Simulation summary

| compound | space group | case | method | remark | result |
|---|---|---|---|---|---|
| wurtzite gallium nitride | - | lithium–fluorine defect pair (Li_Ga–Fᵢ), net spin 0 μB at charge +1 and 1 μB at charge 0 | r2SCAN | the same atoms are lower as another defect; the spin is unsure; may be a broken-symmetry spin state; the carrier changes its orbital on the way; one charge would lose its carrier to a band; from an extrapolated curve; such barriers missed their lab check, and real ones can be far lower | classical capture barrier from the configuration-coordinate curves (hole capture at charge 0) 0.16 eV; Marcus capture barrier (hole capture at charge 0) 0.14 eV |
| beta-gallium oxide | C2/m | titanium–hydrogen defect pair (Ti_Ga–Hᵢ), on the Ga site with 6 O neighbours at a mean 2.00 Å, net spin 0 μB at charge +2 and 1 μB at charge +1, in a metastable form at charge +1 | HSE06 | the pair isn't bound at some charges; such barriers missed their lab check, and real ones can be far lower | classical capture barrier from the configuration-coordinate curves (electron capture at charge +2) 0.00 eV; Marcus capture barrier (electron capture at charge +2) 0.00 eV |